DFT results

[GGA-PBEsol] Sc2BiFeO6 in R3: formation enthalpy = -2.40 eV atom⁻¹
[SevenNet-l3i5 (machine-learned potential)] CoZn13 in C2/m: formation enthalpy = -0.06 eV atom⁻¹
[LDA] NbWSe2S2 in P3m1, no. 156 (remark: doubtful: it includes the strain energy of another functional's geometry): formation enthalpy = -0.93 eV atom⁻¹
[optB88-vdW] W2Mo2SeTe7 in Pm, no. 6 (remark: doubtful: it includes the strain energy of another functional's geometry): formation enthalpy = -0.10 eV atom⁻¹
[GGA-PBEsol] La2Au2GeIn in P3m1, no. 156 (remark: doubtful: it includes the strain energy of another functional's geometry): formation enthalpy = -0.72 eV atom⁻¹
[GGA-PBE] NaGaSe2 in I-42d, no. 122: formation enthalpy = -0.86 eV atom⁻¹
[GGA-PBE] GeSn5N8 in F-43m, no. 216 (remark: doubtful: it includes the strain energy of another functional's geometry): formation enthalpy = 0.40 eV atom⁻¹
[GGA-PBEsol] Cd3MnO4 in Pm-3m, no. 221: formation enthalpy = -1.08 eV atom⁻¹
[MACE-MPA-0+D3(BJ) (machine-learned potential)] Zr3TiO8 in Amm2, no. 38: formation enthalpy = -3.42 eV atom⁻¹
[PET-OMat-S (machine-learned potential)] WMoS4 in Pmn21, no. 31 (remark: doubtful: it includes the strain energy of another functional's geometry): formation enthalpy = -0.64 eV atom⁻¹
[PET-OMat-S (machine-learned potential)] AgAlB4C4 in P2/m, no. 10: formation enthalpy = 0.04 eV atom⁻¹
[SevenNet-0 (machine-learned potential)] AgTlGe2O6 in R-3, no. 148: formation enthalpy = -1.09 eV atom⁻¹
[PET-MAD-S 1.6 (machine-learned potential)] Zn7SeSTe5 in Cm, no. 8: formation enthalpy = -0.67 eV atom⁻¹
[PET-OMAD-S (machine-learned potential)] Al3In2P3Sb2 in Cm, no. 8: formation enthalpy = -0.24 eV atom⁻¹
[GGA-PBEsol] NaCl-type lithium bromide: formation enthalpy = -1.68 eV atom⁻¹ [experiment: formation enthalpy = -83.9 kcal/mol (NaCl type, 298 K)]
[PBE+SOC] rock-salt hafnium nitride in Fm-3m, no. 225: formation enthalpy = -1.94 eV atom⁻¹ [experiment: formation enthalpy = -374 kJ/mol (298 K)]
[GGA-PBE] PtSSe in P-1, no. 2, P-1 atomic arrangement with 54% mixed pairs (remark: doubtful: it includes the strain energy of another functional's geometry): formation enthalpy = -0.33 eV atom⁻¹
[GGA-PBE] In4AsPSb2 in Pm, no. 6: formation enthalpy = -0.16 eV atom⁻¹
[GGA-PBE] Zr2CO in R-3m: formation enthalpy = -1.84 eV atom⁻¹
[GGA-PBEsol] δ-Ni2Al3 in P-3m1: formation enthalpy = -0.63 eV atom⁻¹ [experiment: formation enthalpy = -67.5 kcal/mol (298 K)]
[GGA-PBEsol] MnFePtNi in Pmmm (remark: not the ground state): formation enthalpy = -0.10 eV atom⁻¹
[r²SCAN] K2AgTaS4 in Fddd: formation enthalpy = -1.21 eV atom⁻¹
[PET-MAD-S 1.6 (machine-learned potential)] Li4AgI5 in R-3m, no. 166: formation enthalpy = -1.28 eV atom⁻¹
[GGA-PBEsol] GdZnPO in R-3m: formation enthalpy = -1.92 eV atom⁻¹
[PBE+U] Rb2KVF7 in P4/mbm, no. 127: formation enthalpy = -3.11 eV atom⁻¹
[MACE-MPA-0 (machine-learned potential)] V3WSi8 in Immm: formation enthalpy = -0.41 eV atom⁻¹
[GGA-PBE] Pd2Ni2GeSi3 in Pm, no. 6: formation enthalpy = -0.46 eV atom⁻¹
[MACE-MPA-0 (machine-learned potential)] K5Sr2As3 in I4/mmm, no. 139: formation enthalpy = -0.57 eV atom⁻¹
[GGA-PBE] Ba4HfZr3O12 in Im-3m, no. 229: formation enthalpy = -3.33 eV atom⁻¹
[PBE+D3(BJ)] ZrSiTe in P4/nmm: formation enthalpy = -0.89 eV atom⁻¹
[LDA] SrAl2HfO6 in P4/mmm, no. 123 (remark: doubtful: it includes the strain energy of another functional's geometry): formation enthalpy = -3.48 eV atom⁻¹
[MACE-MPA-0 (machine-learned potential)] YScAlN3 in P3m1, no. 156: formation enthalpy = -1.50 eV atom⁻¹